Simulation summary

Compound, Space group, System, Method, Remark, Result
orthorhombic rhodium silicide (RhSi), "Pnma, orthorhombic", "C at a vacancy trap on the Rh sublattice, C next to 4 Si and 1 Rh, host Si displaced off the lattice sites", r2SCAN meta-GGA, not checked against measurements, "binding energy of interstitial C to the vacancy (positive if they attract, without zero-point energy) 1.75 eV; binding energy of interstitial C to the vacancy (positive if they attract, with zero-point energy) 1.75 eV"
cubic titanium nitride (TiN), "Fm-3m, cubic", "C at a vacancy trap on the N sublattice, C next to 6 Ti", r²SCAN+rVV10 on rescaled r²SCAN geometries, not checked against measurements, "binding energy of interstitial C to the vacancy (positive if they attract, without zero-point energy) 7.25 eV; binding energy of interstitial C to the vacancy (positive if they attract, with zero-point energy from r2SCAN) 7.25 eV"
tetragonal tungsten silicide (WSi2), "I4/mmm, tetragonal", "C at a vacancy trap on the W sublattice, C next to 5 Si", PBEsol on rescaled r²SCAN geometries, not checked against measurements, "binding energy of interstitial C to the vacancy (positive if they attract, without zero-point energy) 1.69 eV; binding energy of interstitial C to the vacancy (positive if they attract, with zero-point energy from r2SCAN) 1.69 eV"
cubic tungsten nitride (WN), "Pm-3m, cubic", "C at a vacancy trap on the N sublattice, C next to 4 W", r²SCAN+rVV10 on rescaled r²SCAN geometries, not checked against measurements, "binding energy of interstitial C to the vacancy (positive if they attract, without zero-point energy) 1.13 eV; binding energy of interstitial C to the vacancy (positive if they attract, with zero-point energy from r2SCAN) 1.12 eV"